DFT results

Task: estimate the at 0 K, r2SCAN result for ScAl3N4 (Cm).
Answer: largest component of the clamped Pockels tensor 2.08 pm/V, maximum ratio of clamped n³r to the dielectric constant in the field direction 2.36 pm/V and clamped (n³r)_max 21.9 pm/V

Q: What does Boltzmann equation in r2SCAN, with In's mass set to 300 give for Mg2InN (No. 194) (temperature: 300, mass of: In, mass: 300.0) (remark: without scattering by electrons; metallic, and in good metals electrons carry most of the heat; the lattice part leaves out scattering by electrons, so may be too high)?
A: The κ_l,b (300 K, BTE, r2SCAN, mass substitution on one element) is 9.80 W/mK and the r²SCAN Boltzmann transport lattice thermal conductivity κ_lat along c at 300 K with an artificial mass for one element is 1.92 W/mK.

Task: estimate the r2SCAN meta-GGA result for BaAg2F4 (I41/a).
Answer: V/N 17.6 Å^3/atom

Task: estimate the r2SCAN+rVV10 result for the (10-14) surface of Fe12As5 (R32).
Answer: γ_surf 1.44 J m-2